Simulation summary

r2SCAN+rVV10 + transition-state theory with a kT/h prefactor run on non-defect Si–Si bond near the interface of Si(001) covered by Si₄O₅N₂, 1.0 Å into the Si from interface 1, total charge 0, reaction: Si-Si + H2O → Si-OH + H-Si (remark: one path at one site in one model; not checked against measurements) finished: log10 of the zero-point-corrected forward rate per second (at 125 °C) = -11.1, log10 of the zero-point-corrected forward rate per second (at 400 °C) = -1.1, log10 of the zero-point-corrected reverse rate per second (at 125 °C) = -9.3, log10 of the zero-point-corrected reverse rate per second (at 400 °C) = 0.0
r2SCAN+rVV10 + transition-state theory with a kT/h prefactor run on regular Si-Si bond near the nitrided SiO₂/Si(001) interface, 1.2 Å into the Si from interface 1, total charge 0, reaction: Si-Si + NH3 → Si-NH2 + H-Si (remark: one path at one site in one model; not checked against measurements) finished: log10 of the zero-point-corrected forward rate per second (at 125 °C) = -11.0, log10 of the zero-point-corrected forward rate per second (at 400 °C) = -1.0, log10 of the zero-point-corrected reverse rate per second (at 125 °C) = -4.0, log10 of the zero-point-corrected reverse rate per second (at 400 °C) = 3.2